When B1 indium(III) nitride (shear strain of +1.5% between the [110] and [001] directions) is calculated with SCAN, the strain energy per atom is 1.123 meV/atom and the shear stress is 1.883 GPa.
We ran GW (G0W0@PBE) on galena (PbS) [Fm-3m] and found that its calculated direct band gap is 0.617 eV. As measured, it has a smallest direct gap of 0.41 eV (rocksalt, 300 K).
When rhombohedral Ga1 In1 N2 [#160] (-3.6% (0001) biaxial strain, out-of-plane dimension fixed) is calculated with DFT (PBE) (remark: doubtful: the gap is so narrow that the bands may be inverted), the effective mass of electrons is 0.04 m0.
We ran GFN1-xTB (tight binding) on orthorhombic O8 Ti3 Zr1 [#21] (+3% (010) biaxial strain, out-of-plane dimension fixed) and found that its strain energy per atom is 19.32 meV/atom and its mean in-plane stress (negative in compression) is 8.744 GPa.
We ran r2SCAN meta-GGA on trigonal Nb3 O9 Pb2 Sn1 [#164] (biaxially strained by +0.8% in the (0001) plane) and found that its lattice parameter along the a axis is 5.794 Å, its c lattice constant is 6.893 Å, its mass density is 7.921 g/cm3, its average nearest-neighbour interatomic distance is 2.189 Å, its minimum distance from Sn to its nearest neighbors is 2.840 Å and its longest Sn–neighbour distance in the first coordination sphere is 2.897 Å.
We ran DFT (PBE) on VFe2Al [Fm-3m] and found that its volume per atom is 12 A^3/atom.
We ran PBE+D3(BJ) on trigonal Re2 S1 Se1 Te2 [#156] and found that its mass density is 9.992 g/cm3, its average nearest-neighbour interatomic distance is 2.542 Å, its lattice parameter along the a axis is 3.271 Å, its c lattice constant is 13.25 Å and its mean Re-site bond distance (CN = 6) is 2.599 Å.
When monoclinic Hf1 Mo1 S8 Zr2 [#12] is calculated with MACE-MPA-0 (machine-learned potential), the volume per atom is 22 A^3/atom.
We ran PBE+D3 on trigonal Ga6 N5 P1 [#156] (remark: doubtful: it includes the strain energy of another functional's geometry) and found that its formation energy is -0.4 eV atom⁻¹.
When orthorhombic Ti1 W1 [#65] (under uniaxial strain of +3% in the [010] direction) is calculated with DFT (PBEsol), the lattice parameter along the a axis is 3.114 Å, the cell length b is 4.639 Å, the c lattice constant is 4.362 Å, the mass density is 12.21 g/cm3, the average nearest-neighbour interatomic distance is 2.680 Å and the minimum distance from Ti to its nearest neighbors is 2.680 Å.
When orthorhombic Al1 B2 In1 P4 [#38] (+2% [001] uniaxial strain, lateral dimensions fixed) is calculated with HSE06@PBE, the calculated band-gap energy is 1.0 eV.
When monoclinic F5 Mg1 Sb1 [#14] (+1.6% (010) biaxial strain, out-of-plane dimension fixed) is calculated with DFT (PBE), the mh* (harmonic average over directions) is 3.342 m0, the strain energy per atom is 1.140 meV/atom and the mean in-plane stress (negative in compression) is 1.366 GPa.